Calculated properties

| crystal | system | functional | remark | site-projected net spin of p character (PAW sphere) [electrons] |
|---|---|---|---|---|
| θ-alumina | V_Al-H_i associate, charge +1, spin 3/2, on the Al site with 4 O at a mean 1.77 Å, about Cs symmetry, nucleus: O with 2 Al at 1.91 Å, with the most spin | HSE06 | - | 0.720 |
| ferroelectric orthorhombic hafnium oxide | Ti_Hf-Y_Hf associate, charge 0, spin 1/2, about C1 symmetry, nucleus: O with 1 Ti at 1.88 Å, 1 Hf at 2.22 Å and 1 Y at 2.55 Å, 2.25 Å from the atom with the most spin | HSE06 | a lower, rearranged state exists; the electron may be partly the host's own | 0.322 |